Sc3PtCu2 (space group P-3m1) by r²SCAN → density ρ 7.36 g/cm³, cohesive energy (E_coh) 4.92 eV/atom, density of states at the Fermi level 0.543 per eV per atom
LaPd2O4 (space group I41/a), no spin by r²SCAN → density ρ 7.61 g/cm³, cohesive energy (E_coh) 5.12 eV/atom, density of states at the Fermi level 0.735 per eV per atom